Calculated properties

r²SCAN run on low-density a-InGaZnO₄ (ρ = 5.53 g/cm³), O atom (bonded to 1 Ga and 2 Zn; 2.55 Å from the defect) at interstitial H (charge -1; as H on metal; nearest metals Zn at 1.6 Å, Zn at 2.0 Å, Zn at 2.6 Å, Ga at 3.1 Å and Ga at 3.2 Å) (remark: such values missed their lab check; a learned potential made the glass; usually not the lowest form at this charge) finished: ¹⁷O quadrupolar coupling constant C_Q = 2.95 MHz, asymmetry ηQ of the quadrupole coupling tensor = 0.29